An interstitial lithium atom at an extrinsic-type stacking fault lying in the (0001) plane of hexagonal GaN (gallium nitride) in No. 186 (in the q = +1 charge state) was studied in r2SCAN, where its Bader charge of Li at the lowest-energy site in or adjacent to the fault equals 0.84 e, its nearest-neighbour distance for Li at its most stable site in or next to the fault equals 1.908 Å, its Bader charge of Li far from the fault equals 0.85 e and its nearest-neighbor distance of Li far from the fault equals 1.942 Å.

Mo(C6H6)(NH3)* dissociation to Mo(C6H6)(NH2)* and H* on the Mo/N termination of β-Mo2N(001) was studied in optB88-vdW//rev-vdW-DF2 (remark: the same calculation in rev-vdW-DF2 missed its lab check; close to its periodic image, so may depend on the cell's size), where its activation barrier relative to the adsorbed reactant equals 0.97 eV.

Within RPBE, interstitial N at the (211) twin boundary in θ-CuAl2 (GB solute coverage = 1.36 atoms nm⁻²) (remark: not checked against measurements; may include another fault beside the boundary) is found to have an E_seg (best site, relative to the matching site in bulk CuAl2, negative if bound) of -0.24 eV.

Within harmonic transition-state theory on RPBE//rev-vdW-DF2, the reaction Al(Me-amd)(CH3)2* → Al(CH3)2* + Me-amd* on Ru(0001) (Me-amd: N,N'-dimethylacetamidinate) is found to have a lg(k_rev/s⁻¹) at 300 °C, site-normalised, unit coverages of 7.3 and a common logarithm of the reaction probability per molecule striking the surface from the gas at 300 °C of -9.6.